HSE06 gives LaAu2Ge2 in P4/nmm an electronic DOS in a window of about ±0.4 eV centered on the Fermi energy of 0.290 states/eV per atom.
HSE06 gives V(Cu)⁰ in cubic GdAgCu₄ in F4̄3m (cell size N_atoms = 24) an electronic DOS in a window of about ±0.4 eV centered on the Fermi energy of 0.356 states/eV per atom, an electron spin polarization in an energy window around E_F of -11.47 %, a total spin magnetic moment of the cell of 29.81 μB and a maximum local spin moment of 7.161 μB.
N12 gives tetragonal Ba₄MgIn in P4/mmm an electronic DOS in a window of about ±0.4 eV centered on the Fermi energy of 1.046 states/eV per atom.
vdW-DF predicts that Cl(P) (6-fold site) in α-WP₂ (1 out of 24) has an electronic DOS in a window of about ±0.4 eV centered on the Fermi energy of 0.382 states/eV per atom.